DFT results

[HSE06] monoclinic hafnium oxide, W on the Hf site complexed with an O vacancy, lowest-energy configuration for each charge state (remark: not checked against measurements): (+1/0) level relative to the valence band maximum = 3.74 eV, pressure coefficient of the (+1/0) charge transition level with respect to the valence band edge = 6 meV/GPa, rate of change with pressure of E_C − E_T for the (+1/0) level = -6 meV/GPa